| Crystal | Case | Theory | Remark | Smallest of the three pseudocubic lattice parameters [Å] | Intermediate pseudocubic lattice parameter [Å] | Length of the longest pseudocubic cell edge [Å] |
|---|---|---|---|---|---|---|
| orthorhombic antipolar HfO$_{2}$ (space group No. 61, Pbca) containing strontium on 3.12% and tantalum on 6.25% of its cation sites | zero pressure, one Hf$_{29}$Ta$_{2}$SrO$_{64}$ SQS | r²SCAN | not checked against measurements | 5.015 | 5.074 | 5.236 |
| polar orthorhombic (Pca21) Hf0.5Zr0.5O2 with Sr on 3.12% of the cation sites and compensating vacancies on 1.56% of the O sites | clamped to the polar phase's (001) plane at +3% biaxial strain, in its own lowest orientation, one quasi-random Zr16Hf15SrO63 cell | DFT-LDA | not checked against measurements | 4.904 | 5.153 | 5.364 |
| tin-doped Hf$_{0.5}$Zr$_{0.5}$O$_{2}$, antipolar orthorhombic phase (Pbca), dopant concentration 6.25% of cation sites | film constrained in plane to the (111) net of the polar phase, biaxially strained by -2%, own lowest-energy orientation, alloy modeled by one Hf$_{15}$Zr$_{15}$Sn$_{2}$O$_{64}$ SQS | GGA-PBEsol | not checked against measurements | 4.977 | 5.027 | 5.197 |
| polar Pca2₁ ZrO$_{2}$ containing Y on 12.5% of cation sites together with compensating O-site vacancies on 3.12% of O sites | film constrained in plane to the (001) net of the polar phase, biaxially strained by +2%, own lowest-energy orientation, alloy modeled by one Zr$_{28}$Y$_{4}$O$_{62}$ SQS | DFT-LDA | not checked against measurements | 4.992 | 5.157 | 5.324 |
| polar orthorhombic (Pca21) Hf0.5Zr0.5O2 with Sr on 6.25% of the cation sites and compensating vacancies on 3.12% of the O sites | clamped to the polar phase's (001) plane at -2% biaxial strain, in its own lowest orientation, one quasi-random Hf15Zr15Sr2O62 cell | r2SCAN+rVV10 | not checked against measurements | 4.945 | 5.169 | 5.299 |
| non-polar orthorhombic (Pbcn) HfO2 with Ce on 12.5% of the cation sites | clamped to the polar phase's (111) plane at +2% biaxial strain, in its own lowest orientation, one quasi-random Hf28Ce4O64 cell | r2SCAN+rVV10 | not checked against measurements | 5.062 | 5.235 | 5.526 |
| antipolar orthorhombic (Pbca) Hf0.5Zr0.5O2 with Ba on 3.12% of the cation sites and compensating vacancies on 1.56% of the O sites | clamped to the polar phase's (111) plane at 0% biaxial strain, in its own lowest orientation, one quasi-random Zr16Hf15BaO63 cell | r2SCAN+rVV10 | not checked against measurements | 5.031 | 5.101 | 5.268 |
| tetragonal P42/nmc ZrO$_{2}$ co-doped with Sc on 6.25% of cation sites and H on 3.12% of anion sites | zero pressure, one Zr$_{30}$Sc$_{2}$O$_{62}$H$_{2}$ SQS | r2SCAN+rVV10 | not checked against measurements | 5.076 | 5.076 | 5.187 |
| orthorhombic antipolar HfO$_{2}$ (space group No. 61, Pbca) containing yttrium on 6.25% and tantalum on 6.25% of its cation sites | film constrained in plane to the (001) net of the polar phase, biaxially strained by 0%, own lowest-energy orientation, alloy modeled by one Hf$_{28}$Y$_{2}$Ta$_{2}$O$_{64}$ SQS | DFT-LDA | not checked against measurements | 4.966 | 4.989 | 5.189 |
| orthorhombic antipolar HfO$_{2}$ (space group No. 61, Pbca) containing barium on 3.12% and tantalum on 6.25% of its cation sites | zero pressure, one Hf$_{29}$Ta$_{2}$BaO$_{64}$ SQS | r²SCAN | not checked against measurements | 5.024 | 5.084 | 5.245 |
| orthorhombic antipolar ZrO$_{2}$ (space group No. 61, Pbca) containing strontium on 3.12% and tungsten on 3.12% of its cation sites | zero pressure, one Zr$_{30}$SrWO$_{64}$ SQS | GGA-PBEsol | not checked against measurements | 5.034 | 5.084 | 5.254 |
| vacancy-compensated antipolar Pbca-Hf$_{0.5}$Zr$_{0.5}$O$_{2}$ (6.25 cation% Al, 6.25 cation% Gd, 3.12% of O sites vacant) | zero pressure, one Hf$_{14}$Zr$_{14}$Al$_{2}$Gd$_{2}$O$_{62}$ SQS | GGA-PBEsol | not checked against measurements | 5.039 | 5.065 | 5.197 |
| In:ZrO$_{2}$ in the antipolar Pbca phase, 6.25 cation% In, with compensating V_O on 1.56% of O sites | film constrained in plane to the (111) net of the polar phase, biaxially strained by -2%, own lowest-energy orientation, alloy modeled by one Zr$_{30}$In$_{2}$O$_{63}$ SQS | r²SCAN | not checked against measurements | 5.027 | 5.082 | 5.233 |
| polar orthorhombic (Pca21) HfO2 with La on 6.25% of the cation sites and compensating vacancies on 1.56% of the O sites | clamped to the polar phase's (001) plane at -3% biaxial strain, in its own lowest orientation, one quasi-random Hf30La2O63 cell | r²SCAN | not checked against measurements | 4.905 | 5.123 | 5.338 |
| Y:HfO$_{2}$ in the antipolar Pbca phase, 6.25 cation% Y, with compensating V_O on 1.56% of O sites | film constrained in plane to the (001) net of the polar phase, biaxially strained by +3%, own lowest-energy orientation, alloy modeled by one Hf$_{30}$Y$_{2}$O$_{63}$ SQS | DFT-LDA | not checked against measurements | 4.857 | 5.142 | 5.350 |
| Tb:HfO$_{2}$ in the antipolar Pbca phase, 12.5 cation% Tb, with compensating V_O on 3.12% of O sites | zero pressure, one Hf$_{28}$Tb$_{4}$O$_{62}$ SQS | GGA-PBEsol | not checked against measurements | 5.045 | 5.111 | 5.246 |